Compound	Symmetry	Case	Functional	Remark	Result
hafnium(III) nitride	P6₃/mmc	at a (0001) biaxial strain of -3%	PW91	-	density of states within about 0.4 eV of the Fermi level 0.276 states/eV per atom
RuTiSn₂Ba₄O₁₂	I4/mmm	-	r2SCAN	doubtful	density of states within about 0.4 eV of the Fermi level 0.127 states/eV per atom; spin polarisation near the Fermi level -92.35 %
WK₂Br₅Cl	I4mm	-	r2SCAN	doubtful	density of states within about 0.4 eV of the Fermi level 0.773 states/eV per atom
Si₂CGe	P3m1	point defect P_{C} (site 3 of 4), 1-in-12 replacement	PBEsol	-	density of states within about 0.4 eV of the Fermi level 0.197 states/eV per atom
NiCo₃Fe₂O₈	R3̄m	-	RPBE	doubtful	density of states within about 0.4 eV of the Fermi level 0.376 states/eV per atom; spin polarisation near the Fermi level -77.72 %; largest spin moment on one atom 3.496 μB
VCrB4	Immm	-	optB86b-vdW	-	density of states within about 0.4 eV of the Fermi level 0.493 states/eV per atom
SnP3	R-3m	neutral P vacancy, 32-atom cell	PBE	-	density of states within about 0.4 eV of the Fermi level 0.247 states/eV per atom
hcp zinc metal	P6₃/mmc	-	PBE+D4	-	density of states within about 0.4 eV of the Fermi level 0.206 states/eV per atom
Ti8C5	R-3m	-	PBE	-	density of states within about 0.4 eV of the Fermi level 0.509 states/eV per atom
Ru₂LaSi₂	I4/mmm	point defect Vac_{Si}⁰, 25-site supercell	r2SCAN	-	density of states within about 0.4 eV of the Fermi level 0.582 states/eV per atom
Pt₃S₂Se₄	C2/m	-	rev-vdW-DF2	doubtful: the average over energy may be far from the value at the Fermi level itself, and can even change the other way	density of states within about 0.4 eV of the Fermi level 0.211 states/eV per atom
Rb	P1	neutral Rb vacancy (site 1 of 8), 24-atom cell	PBE+D4	-	density of states within about 0.4 eV of the Fermi level 0.896 states/eV per atom